Computed values

Ra4NpN5 in I4 was studied in DFT-r2SCAN, where its minimum neptunium–nitrogen bond distance d_min equals 2.07 angstrom and its minimum radium–nitrogen bond distance d_min equals 2.78 angstrom.